Computed values

Mg2LaZn3 (P6/mmm) was studied in LDA, where its average DOS within approximately ±0.2 eV of the Fermi level equals 0.436 states/eV per atom.
trigonal BaSi2 (P-3m1) was studied in r²SCAN, where its average DOS within approximately ±0.2 eV of the Fermi level equals 0.287 states/eV per atom, its average Fermi velocity equals 5.720 10⁵ m/s, its direction-averaged Drude plasma frequency equals 3.409 eV, its basal-plane Drude plasma energy ħω_p equals 3.620 eV, its intraband plasma frequency ωp (E ∥ c) equals 2.941 eV and its orientation-averaged ρλ product equals 28.00 10⁻¹⁶ Ω m².
Within PBEsol, LaNiO4 (P-1) is found to have an average DOS within approximately ±0.2 eV of the Fermi level of 0.520 states/eV per atom, a spin polarization near EF of -78.68 % and a largest on-site spin moment of 0.517 μB.
Within BEEF-vdW, LaZn5P (P4/mmm) is found to have an average DOS within approximately ±0.2 eV of the Fermi level of 0.599 states/eV per atom.